{"formula": "Mo1 Ru2 Ti3", "sg": "P4/mmm, #123", "xc": "PBEsol", "elastic stiffness c33 [GPa]": 373.5, "elastic stiffness c44 [GPa]": 76.98, "ν (Hill average)": 0.321, "longitudinal acoustic velocity (polycrystalline average) [km/s]": 6.293, "speed of sound (shear waves, polycrystal) [km/s]": 3.230, "Debye temperature from elastic wave velocities [K]": 441.7}
{"formula": "La1 S4 V1", "sg": "I4₁/a, #88", "xc": "r²SCAN", "elastic stiffness c33 [GPa]": 85.27, "elastic stiffness c44 [GPa]": 19.04, "ν (Hill average)": 0.379, "longitudinal acoustic velocity (polycrystalline average) [km/s]": 4.860, "speed of sound (shear waves, polycrystal) [km/s]": 2.145, "Debye temperature from elastic wave velocities [K]": 250.7}
{"formula": "Ba2CaS3", "sg": "P-3m1", "case": "on the lattice of Ba2SrS3", "xc": "r²SCAN", "elastic stiffness c33 [GPa]": 71.89, "elastic stiffness c44 [GPa]": 29.78, "ν (Hill average)": 0.229, "longitudinal acoustic velocity (polycrystalline average) [km/s]": 4.466, "speed of sound (shear waves, polycrystal) [km/s]": 2.648, "Debye temperature from elastic wave velocities [K]": 277.3}
{"formula": "K1 P1 Zn1", "sg": "P-6m2, #187", "case": "at the lattice parameters of RbZnP", "xc": "optB88-vdW", "elastic stiffness c33 [GPa]": 53.14, "elastic stiffness c44 [GPa]": 14.62, "ν (Hill average)": 0.218, "longitudinal acoustic velocity (polycrystalline average) [km/s]": 4.928, "speed of sound (shear waves, polycrystal) [km/s]": 2.958, "Debye temperature from elastic wave velocities [K]": 328.1}
{"formula": "As1 Cl1 Te1", "sg": "P3m1, #156", "xc": "PBEsol+D3(BJ)", "elastic stiffness c33 [GPa]": 54.80, "elastic stiffness c44 [GPa]": 24.62, "ν (Hill average)": 0.251}
{"formula": "Cd1 Hg1 S3 Zn1", "sg": "P3m1, #156", "xc": "r²SCAN", "elastic stiffness c33 [GPa]": 115.7, "elastic stiffness c44 [GPa]": 16.56, "ν (Hill average)": 0.362, "longitudinal acoustic velocity (polycrystalline average) [km/s]": 4.000, "speed of sound (shear waves, polycrystal) [km/s]": 1.863, "Debye temperature from elastic wave velocities [K]": 217.8}
{"formula": "Al5 Co2 Ti1", "sg": "I4/mmm, #139", "xc": "r²SCAN", "elastic stiffness c33 [GPa]": 222.5, "elastic stiffness c44 [GPa]": 115.6, "ν (Hill average)": 0.205, "longitudinal acoustic velocity (polycrystalline average) [km/s]": 7.785, "speed of sound (shear waves, polycrystal) [km/s]": 4.742, "Debye temperature from elastic wave velocities [K]": 654.8}
{"formula": "Co3 Nb4", "sg": "P6/mmm, #191", "xc": "HSE06", "elastic stiffness c33 [GPa]": 456.5, "elastic stiffness c44 [GPa]": 86.26, "ν (Hill average)": 0.274, "longitudinal acoustic velocity (polycrystalline average) [km/s]": 6.533, "speed of sound (shear waves, polycrystal) [km/s]": 3.644, "Debye temperature from elastic wave velocities [K]": 498.7}
{"formula": "Pd1 Ru3 Zr8", "sg": "P4/mmm, #123", "case": "at the lattice parameters of Ti₈Ru₃Pd", "xc": "PBEsol", "elastic stiffness c33 [GPa]": 372.3, "elastic stiffness c44 [GPa]": 121.8, "ν (Hill average)": 0.351, "longitudinal acoustic velocity (polycrystalline average) [km/s]": 6.542, "speed of sound (shear waves, polycrystal) [km/s]": 3.131, "Debye temperature from elastic wave velocities [K]": 425.5}
{"formula": "TlAlF6", "sg": "R-3", "xc": "PBEsol", "elastic stiffness c33 [GPa]": 85.16, "elastic stiffness c44 [GPa]": 49.45, "longitudinal acoustic velocity (polycrystalline average) [km/s]": 3.526, "speed of sound (shear waves, polycrystal) [km/s]": 2.248, "Debye temperature from elastic wave velocities [K]": 313.3}
{"formula": "Al4 Co3 Ru1", "sg": "P4/mmm, #123", "xc": "PBEsol", "elastic stiffness c33 [GPa]": 346.6, "elastic stiffness c44 [GPa]": 141.6, "ν (Hill average)": 0.239, "longitudinal acoustic velocity (polycrystalline average) [km/s]": 7.341, "speed of sound (shear waves, polycrystal) [km/s]": 4.301, "Debye temperature from elastic wave velocities [K]": 624.0}
{"formula": "La3 Mg4 Y1", "sg": "P4/mmm, #123", "case": "at the lattice parameters of Sr₃Mg₄Y", "xc": "r²SCAN", "elastic stiffness c33 [GPa]": 31.42, "elastic stiffness c44 [GPa]": 26.16, "ν (Hill average)": 0.228}